Calculated properties

We ran r²SCAN on Tl2Zn3Se4 (Ibam) and found that its mass per unit volume is 6.62 g/cm3 and its E_coh is 2.75 eV atom⁻¹.
When CsNO3 (Pa-3) is calculated with r²SCAN, the mass per unit volume is 3.53 g/cm3 and the E_coh is 3.85 eV atom⁻¹. Experimentally, CsNO3 (P31) has a density of 3.66 g/cm³ (298 K).
We ran r2SCAN+rVV10 on Ba4AgSbTe2 (P4/mmm, No. 123) and found that its mass per unit volume is 5.02 g/cm3 and its E_coh is 3.85 eV atom⁻¹.
We ran r2SCAN+rVV10 on LaZn3P3 (P63/mmc, No. 194) and found that its mass per unit volume is 5.02 g/cm3, its formation energy with respect to competing phases is 14 meV atom⁻¹ and its E_coh is 3.59 eV atom⁻¹.
We ran r2SCAN+rVV10 on Li32Te15 (Im-3m) (no spin) and found that its mass per unit volume is 3.30 g/cm3 and its E_coh is 3.01 eV atom⁻¹.
When LiMoTe2Cl (R3m, No. 160) is calculated with r2SCAN+rVV10, the mass per unit volume is 5.56 g/cm3, the formation energy with respect to competing phases is 81 meV atom⁻¹ and the E_coh is 3.72 eV atom⁻¹.
When K4CuCl5 (C2/m, No. 12) is calculated with r2SCANh, the mass per unit volume is 2.13 g/cm3 and the formation energy with respect to competing phases is 29 meV atom⁻¹.
When V6MoSe14 (P63/m, No. 176) is calculated with r2SCAN+D4, the mass per unit volume is 5.73 g/cm3 and the formation energy with respect to competing phases is 24 meV atom⁻¹.